We ran r²SCAN on Ag3Zr3S8 (space group R-3m) and found that its EFG V_zz (Zr) is 4.61 ×10²¹ V/m², its asymmetry parameter of the electric field gradient at Zr is 0.17, its magnitude of the Zr quadrupole coupling constant is 19.6 MHz and its highest-frequency Zr NQR line is 5.85 MHz.
When K₃Na₂SnBi₃ (space group Ibca, no. 73) is calculated with r2SCAN+rVV10, the EFG V_zz (Sn) is -6.58 ×10²¹ V/m² and the asymmetry parameter of the electric field gradient at Sn is 0.57.
When TaNb₆Ge (space group R-3m, no. 166) is calculated with r²SCAN, the EFG V_zz (Ta) is -1.98 ×10²¹ V/m², the asymmetry parameter of the electric field gradient at Ta is 0.00, the magnitude of the Ta quadrupole coupling constant is 152 MHz, the highest-frequency Ta NQR line is 32.5 MHz, the EFG V_zz (Ge) is -1.96 ×10²¹ V/m² and the asymmetry parameter of the electric field gradient at Ge is 0.00.
When MgNb₃S₆ (space group P6₃22, no. 182) is calculated with r²SCAN, the EFG V_zz (Mg) is -0.71 ×10²¹ V/m², the asymmetry parameter of the electric field gradient at Mg is 0.00, the magnitude of the Mg quadrupole coupling constant is 3.43 MHz, the highest-frequency Mg NQR line is 1.03 MHz, the EFG V_zz (S) is -2.41 ×10²¹ V/m² and the asymmetry parameter of the electric field gradient at S is 0.83.
We ran r²SCAN on MgAgSb (space group Pnma, no. 62) and found that its EFG V_zz (Mg) is -1.03 ×10²¹ V/m², its asymmetry parameter of the electric field gradient at Mg is 0.29, its magnitude of the Mg quadrupole coupling constant is 4.96 MHz, its highest-frequency Mg NQR line is 1.46 MHz, its EFG V_zz (Ag) is 0.98 ×10²¹ V/m² and its asymmetry parameter of the electric field gradient at Ag is 0.91.
We ran r²SCAN on TaNb₄Sb₄ (space group I4/m, no. 87) and found that its EFG V_zz (Ta) is -12.7 ×10²¹ V/m², its asymmetry parameter of the electric field gradient at Ta is 0.00, its magnitude of the Ta quadrupole coupling constant is 976 MHz, its highest-frequency Ta NQR line is 209 MHz, its EFG V_zz (Nb) is -4.38 ×10²¹ V/m² and its asymmetry parameter of the electric field gradient at Nb is 0.02.
We ran r²SCAN on Pt2PdIn (space group P21/m) and found that its EFG V_zz (Pd) is 5.73 ×10²¹ V/m², its asymmetry parameter of the electric field gradient at Pd is 0.27, its magnitude of the Pd quadrupole coupling constant is 91.5 MHz, its highest-frequency Pd NQR line is 27.0 MHz, its EFG V_zz (In) is 5.71 ×10²¹ V/m² and its asymmetry parameter of the electric field gradient at In is 0.23.
We ran r2SCAN+rVV10 on BaInGe2Se6 (space group C2/c) and found that its EFG V_zz (Ba) is 9.16 ×10²¹ V/m², its asymmetry parameter of the electric field gradient at Ba is 0.41, its magnitude of the Ba quadrupole coupling constant is 52.3 MHz, its highest-frequency Ba NQR line is 26.9 MHz, its EFG V_zz (In) is -4.99 ×10²¹ V/m² and its asymmetry parameter of the electric field gradient at In is 0.75.